Computed values

formula	space group	case	functional	remark	result
Mg5Pd6Sn	P2/m	-	PBEsol	-	density of states within about 0.4 eV of the Fermi energy 0.386 states/eV per atom
BaMo3Se3	P63/m	-	vdW-DF3-opt1	-	density of states within about 0.4 eV of the Fermi energy 0.484 states/eV per atom
tetragonal Mg2TaPd9	P4/mmm	neutral N at an interstitial site (N(i)), 24-site supercell	MS-PBEl	-	density of states within about 0.4 eV of the Fermi energy 0.558 states/eV per atom
tetragonal Li4PtO4	I4/m	-	LDA	doubtful: a missing or small moment may come from starting with too little spin, or none	density of states within about 0.4 eV of the Fermi energy 0.702 states/eV per atom
Fe4Co5Ni7	P2/m	neutral Fe vacancy (site 4 of 4), 32-atom cell	r2SCAN	-	density of states within about 0.4 eV of the Fermi energy 0.712 states/eV per atom; spin polarisation of the electronic states near the Fermi level -62.72 %; total spin moment ms of the cell 48.2 μ_B; maximum local spin moment 3.099 μ_B
modified-fluorite RuO2	-	As-on-Ru substitution (As(Ru)), on 1 of 8 sublattice sites	HSE06	-	density of states within about 0.4 eV of the Fermi energy 0.340 states/eV per atom
monoclinic Y3Ir2Pd	C2/m	Cd-on-Pd substitution (Cd(Pd)), on 1 of 4 sublattice sites	PBEsol	-	density of states within about 0.4 eV of the Fermi energy 0.493 states/eV per atom
α-MoB2	P6/mmm	Br substituting for B, 1 in 16	LDA	-	density of states within about 0.4 eV of the Fermi energy 0.405 states/eV per atom